WC gives an O(i)^{×} center in CsBC7 (Amm2, orthorhombic) (36-atom cell, from the pure elements) (remark: doubtful: it includes the strain energy of another functional's geometry) an energy of formation of 0.3 eV.

DFT-LDA predicts that a two-dimensional crystal of Sn2GeS2Se4 (Cm, monoclinic) (2 layers) (remark: doubtful) has an E_vac − E_CBM of 5.5 eV.

r2SCAN meta-GGA predicts that Cu3Ni3SeS5 (P3m1, trigonal) has a V/N of 16 A^3/atom.

DFT (PBEsol) gives LiAg2 (P-3m1, trigonal) an E_f of -0.1 eV atom⁻¹.

r2SCAN meta-GGA gives a two-dimensional crystal of W2Mo2SeS3Te4 (remark: doubtful) an ionisation energy of 5.8 eV.

B3LYP predicts that C substituting for N (site 1 of 2) in β-Ge3N4 (P63/m) (1 in 24) has a calculated gap between the highest occupied and lowest unoccupied levels of 2.730 eV, a total spin moment per cell of 1 Bohr magnetons and a maximum atom-resolved spin moment of 0.409 Bohr magnetons.

DFT (PBEsol) predicts that Ir4Pt (I4/m, tetragonal) has a near-Fermi-level density of states (DOS, window half-width ≈ 0.2 eV) of 1.043 states/eV per atom.

r2SCAN meta-GGA gives Cs2PbGeCl6 (Fm-3m, cubic) (remark: doubtful: it includes the strain energy of another functional's geometry) an E_f of -1.6 eV atom⁻¹.

RPBE gives a (10-10)-oriented AuZn surface (P63/mmc, hexagonal) (3.4 Å film) (remark: doubtful: it includes the strain energy of another functional's geometry) an E_surf of 0.5 J/m².

DFT (PBEsol) predicts that the (11-20) surface of CoAl (R-3m) (5.4 Å film) has an E_surf of 2.1 J/m².

r2SCAN meta-GGA predicts that SnGe2SiO8 (Pmmm) (remark: doubtful: it includes the strain energy of another functional's geometry) has an E_f of -2.0 eV atom⁻¹.

DFT (PBE) gives a (110)-oriented TiHfCN surface (P4/mmm, tetragonal) (4.5 Å film) an E_surf of 1.5 J/m².